* NbTiAl10 [P312]: GGA-PBEsol (remark: doubtful) density of electronic states g(E) within roughly 0.4 eV on either side of the Fermi level 0.626 states/eV per atom
* TiRuNi₂Si₈ [Cmmm]: r²SCAN density of electronic states g(E) within roughly 0.4 eV on either side of the Fermi level 0.284 states/eV per atom
* TaVS₅ [Cmcm], under an applied pressure of 6 GPa: r²SCAN density of electronic states g(E) within roughly 0.4 eV on either side of the Fermi level 0.388 states/eV per atom
* TiMoN₂ [Cc], +1.5% (100) biaxial strain: optB88-vdW density of electronic states g(E) within roughly 0.4 eV on either side of the Fermi level 0.391 states/eV per atom
* WMo₂VS₈ [Pmm2], -1.5% (100) biaxial strain: PBE+D3(BJ) density of electronic states g(E) within roughly 0.4 eV on either side of the Fermi level 0.244 states/eV per atom, strain energy 4.184 meV/atom, half-trace of the in-plane stress tensor (compression negative) -2.469 GPa
* RuNi3Si8 [P4/mmm]: TPSS (remark: doubtful) density of electronic states g(E) within roughly 0.4 eV on either side of the Fermi level 0.248 states/eV per atom
* TaAsBr [P3̄m1]: r²SCAN+rVV10 density of electronic states g(E) within roughly 0.4 eV on either side of the Fermi level 0.436 states/eV per atom
* AuCu3Sn4 [C2]: LDA density of electronic states g(E) within roughly 0.4 eV on either side of the Fermi level 0.318 states/eV per atom
* TaNb5Mo6Al4 [C2]: r²SCAN (remark: doubtful) density of electronic states g(E) within roughly 0.4 eV on either side of the Fermi level 0.797 states/eV per atom
* HfTi5N6 [P-31m]: GGA-PBEsol density of electronic states g(E) within roughly 0.4 eV on either side of the Fermi level 0.465 states/eV per atom
* WMoP₂I₂ [Pmc2₁], uniaxial strain ε = -1% along [001]: r²SCAN+rVV10 density of electronic states g(E) within roughly 0.4 eV on either side of the Fermi level 0.548 states/eV per atom
* TaNbC₂ [P3̄m1]: WC density of electronic states g(E) within roughly 0.4 eV on either side of the Fermi level 0.331 states/eV per atom